Calculated properties

Formula, System, Theory, Remark, C_Q(¹⁷O) [MHz], Electric field gradient asymmetry parameter
amorphous 10:1:1 indium-gallium-zinc oxide, "O atom (neighbours In at 2.09 Å (which has 4 O), In at 2.11 Å (6 O), In at 2.14 Å (5 O); 2.74 Å from the defect) at interstitial H (charge -1; as H on metal; nearest metals In at 1.7 Å, In at 2.0 Å, In at 3.1 Å, In at 3.5 Å and Ga at 3.7 Å)", HSE06 on r²SCAN geometries, such values missed their lab check; a learned potential made the glass; usually not the lowest form at this charge, 3.91, 0.48
amorphous Ga-Zn oxide (Ga:Zn = 1:2), "O atom (bonded to 1 Ga and 3 Zn at 1.86 to 2.11 Å), defect-free, quenched sample 5", r2SCAN, "such values missed their lab check; a learned potential made the glass; the sign means little, as η is near 1", -2.18, 0.98